Computed values

An O atom (neighbours Ga at 1.85 Å (which has 3 O), Ga at 1.90 Å (4 O), Zn at 2.07 Å (4 O); 3.34 Å from the defect) at an O vacancy holding one H (charge 0; as H on metal; the missing O was bonded to 2 In, 1 Ga and 1 Zn; nearest metals In at 1.9 Å, In at 2.5 Å, Zn at 2.6 Å, Ga at 2.9 Å and Zn at 3.4 Å) in low-density amorphous InGaZnO$_4$ (4.75 g/cm³) was studied in r2SCAN (remark: not checked against measurements; a learned potential made the glass; it may ionize in a larger cell; this form is never the stable one in HSE06), where its isotropic ¹⁷O hyperfine coupling equals -91.0 MHz, its principal ¹⁷O hyperfine value (smallest in size) equals -81.0 MHz, its principal ¹⁷O hyperfine value (middle in size) equals -82.0 MHz and its principal ¹⁷O hyperfine value (largest in size) equals -109 MHz.